At the DFT (r2SCAN) level, AsPrSe [P4/nmm, No. 129] shows a NN As–As separation of 2.85 Å and a first-neighbor distance r(Pr–Se) of 2.98 Å. At the DFT (r2SCAN) level, CoP3 [Im-3] shows a first-neighbor distance r(Co–P) of 2.22 Å. According to DFT (r2SCAN), Er<sub>2</sub>S<sub>4</sub>Sr [Pnma, No. 62] has a first-neighbor distance r(Er–S) of 2.66 Å and a first-neighbor distance r(Sr–S) of 3.07 Å. At the r2SCAN+rVV10 level, CFeSr [P4/nmm, No. 129] shows a first-neighbor distance r(Fe–C) of 1.95 Å and a first-neighbor distance r(Sr–C) of 3.02 Å. According to r2SCAN+rVV10, Ag<sub>2</sub>Ga<sub>2</sub>SeTe<sub>3</sub> [C2, No. 5] has a first-neighbor distance r(Ga–Se) of 2.44 Å, a first-neighbor distance r(Ga–Te) of 2.62 Å and a first-neighbor distance r(Ag–Se) of 2.65 Å. At the r2SCAN+rVV10 level, AlIrSr<sub>2</sub> [R3m, No. 160] shows a first-neighbor distance r(Ir–Al) of 2.46 Å, a first-neighbor distance r(Sr–Al) of 3.27 Å and a first-neighbor distance r(Sr–Ir) of 3.27 Å. According to DFT (r2SCAN), M'-type GdO<sub>4</sub>Ta has a first-neighbor distance r(Ta–O) of 1.87 Å and a first-neighbor distance r(Gd–O) of 2.32 Å. According to DFT (r2SCAN), GeTa2O6 [Cc] has a first-neighbor distance r(Ta–O) of 1.85 Å and a first-neighbor distance r(Ge–O) of 1.88 Å. At the DFT (r2SCAN) level, MgO<sub>5</sub>Te<sub>2</sub> [Pbcn, No. 60] shows a first-neighbor distance r(Te–O) of 1.86 Å and a first-neighbor distance r(Mg–O) of 2.08 Å. At the DFT (r2SCAN) level, O<sub>2</sub>SSc<sub>2</sub> [P6<sub>3</sub>/mmc, No. 194] shows a first-neighbor distance r(Sc–O) of 2.10 Å and a first-neighbor distance r(Sc–S) of 2.72 Å. At the DFT (r2SCAN) level, I<sub>6</sub>Li<sub>2</sub>O<sub>18</sub>Pt [P3, No. 143] shows a first-neighbor distance r(I–O) of 1.79 Å, a first-neighbor distance r(Pt–O) of 2.00 Å and a first-neighbor distance r(Li–O) of 2.11 Å. At the r2SCAN+U level, Ca<sub>3</sub>MnNiO<sub>6</sub> [R-3c, No. 167] shows a first-neighbor distance r(Mn–O) of 1.90 Å, a first-neighbor distance r(Ni–O) of 2.13 Å and a first-neighbor distance r(Ca–O) of 2.35 Å.